compound	symmetry	case	theory	remark	energy of formation [eV per atom]
stannite copper cadmium tin sulphide	-	-	PBEsol+D3	-	-0.50
GeSe	-	sheet	LDA	-	-0.11
tetragonal K2MnV2O7	P-42_1m, #113	-	PBE+U	-	-2.40
rhombohedral Ge3C	R3m, #160	-	r2SCAN	-	0.55
tetragonal Ni6PbSb	P4/mmm, #123	-	vdW-DF2	doubtful: it includes the strain energy of another functional's geometry	0.31
AuCuSn2	P3m1	-	PET-OMat-S (machine-learned potential)	-	-0.13
orthorhombic Ta3Si5	Pmmm, #47	-	PBE	-	-0.23
monoclinic SnMoS4	P2/m, #10	-	SCAN	doubtful: it includes the strain energy of another functional's geometry	-0.45
trigonal SnPtS2Se2	P3m1, #156	-	SevenNet-l3i5 (machine-learned potential)	doubtful: it includes the strain energy of another functional's geometry	-0.34
Ge4SSe2Te	Cm	-	rev-vdW-DF2	-	-0.22
monoclinic Sr4MgTi3O10	Cm, #8	-	MACE-MPA-0 (machine-learned potential)	-	-3.01
orthorhombic ZrTaGe2	Immm, #71	-	PET-OMat-S (machine-learned potential)	-	-0.33